{"compound": "silicon", "system": "substitutional Cd impurity (Cd_Si), charge +1, spin 3/2, about Td symmetry, nucleus: Cd with 4 Si at 2.58 Å, part of the defect and with the most spin", "method": "PBEsol on HSE06 geometries", "remark": "the isotropic part lacks core polarization", "isotropic hyperfine parameter a(¹¹¹Cd) [MHz]": 55.6, "anisotropic ¹¹¹Cd hyperfine coupling constant b (A∥ = a + 2b) [MHz]": 0.00}